First-principles data

[r2SCAN on r2SCAN+rVV10 geometries] InGaZnO4 (amorphous, bare surface), surface O atom (bonded to Ga, Zn and In, and to Ti of the adsorbate; 1.7 Å below the adsorbate-free surface's top heavy atom) beside intact adsorbed TiCl4, adsorbate coverage of 0.86 per nm² (remark: one small patch, and a learned potential made the glass): ground-state QTAIM charge of O = -1.29 e, Q_Bader of O (final state, incl. core-hole charge) = -0.82 e
[rev-vdW-DF2] single Hf-for-Co substitution 0.7 Å under the terminating Si plane of CoSi2(111) (remark: this method missed its lab check on pure metals; the thin clean slab is slightly more stable with its upper planes slid): substitution energy of Hf for Co relative to solid Hf and ferromagnetic bulk Co = 1.04 eV
[r2SCAN] TiSi2 (titanium disilicide) in Fddd, Mn dopant on a Si site, chemical potentials bounded by the elemental phases or spontaneous vacancy formation, competing compounds not considered (remark: not checked against measurements): Mn impurity formation energy in the Ti-rich limit, referenced to bulk Mn = 0.46 eV, Mn impurity formation energy in the Si-rich limit, referenced to bulk Mn = 1.25 eV
[PBE0-D3(BJ)] gaseous AlH3(NH2Me): Al-H bond length (central atom to ligand) = 1.604 Å, Al-N bond length (central atom to ligand) = 2.045 Å, IAO atomic charge at the Al centre = 0.53 e, Bader charge of the central Al atom = 2.27 e
[optB88-vdW//rev-vdW-DF2] TiH(NH)F(ads) → TiHF(ads) + NH(ads) on mixed-terminated (N/Ti) TiN(100) (remark: this method puts whole depositions too far uphill): reaction energy for separately adsorbed reactants and products = 2.07 eV
[HSE06-D3(BJ)//r2SCAN+rVV10] a-MoO3 surface (4.1 OH nm⁻²) representing the native oxide of molybdenum, reaction [C4H9O3P]H* + MoO2Cl2 → [C4H9O3P]MoO2Cl* + HCl at a full inhibitor layer of butylphosphonic acid (bound by BuPO3H2 + OH* → PC4H10O3* + H2O; 3.4 per nm²), less one molecule per cell,, supercell area of 1.46 nm² (remark: not checked against measurements; a structure isn't fully relaxed; from a constrained structure, not a true saddle; one patch of a glass that a learned potential made; the reference layer relaxed to a lower form): TS energy relative to separated reactants = -0.08 eV, activation barrier relative to the adsorbed state = 0.74 eV
[CCSD(T)//ωB97X-D3(BJ)] RuF4⁺ + F + 2e⁻ channel in electron ionization of gaseous RuF5 (remark: not checked against measurements; some of this molecule's thresholds have a large triples correction; a ground state's spin is unsure): thermochemical threshold Eth(0 K) = 14.24 eV
[scalar-relativistic Hartree-Fock] free pair of neutral hydrogen and vanadium atoms, lowest-energy state found, with respect to the isolated atoms (remark: not checked against measurements): interatomic potential at 1.2 Å = 1.356 eV, interatomic potential at 1.3 Å = 0.090 eV
[HSE06-D3(BJ)//r2SCAN+rVV10 with a CCSD(T) cluster correction] (0001) face of beta-Si3N4 carrying 6.0 NH2 and 6.0 NH groups per square nanometer, etch step (*N)2(*NH)SiBr + HF(g) → (*N)2(*NH)SiF + HBr(g) (HF replacing Br), in-plane cell area of 1.50 nm² (remark: r2SCAN+rVV10 missed its lab check on barriers): Ea (from the adsorbed state) = 1.82 eV, barrier height relative to the separated reactants = 1.14 eV, reverse activation barrier with respect to the adsorbed final state = 2.02 eV
[r2SCAN+rVV10] CF3 on am-HfO2 with a surface OH concentration of 6.7×10¹⁴ cm⁻², adsorbed as the whole molecule, 0.84 per square nanometre (remark: one small patch, and a learned potential made the glass): shortest C-O bond length between adsorbate and surface = 1.31 Å, length of the shortest O-H···F H-bond, measured from the surface H atom to the acceptor = 2.02 Å, largest adsorption-induced change in C-F bond length = 0.045 Å
[r2SCAN] O interstitial in amorphous In-Ga-O (In:Ga = 1:1), site whose q = 0 optimized structure is a peroxide, cation distances 1.92 Å (Ga) and 2.27 Å (In) for one O, 1.91 and 2.05 Å (both Ga) for the other (remark: a learned potential made the glass; not checked against measurements, and a related check on crystals missed; a single hole may be bound too weakly; one site in one model): (0/−) charge transition level below the CBM = 0.25 eV, (−/2−) charge transition level below the CBM = 0.80 eV, (0/−) charge transition level above the VBM = 1.35 eV, (−/2−) charge transition level above the VBM = 0.80 eV
[HSE06-D3//r2SCAN+rVV10] Ti(NEt2)4 adsorbed on hydroxylated α-Al2O3(0001), with 15.3 bridging OH per nm², coverage 0.73 per nm², intact (remark: not checked against measurements): adsorption energy E_ads (negative = exothermic) = -1.32 eV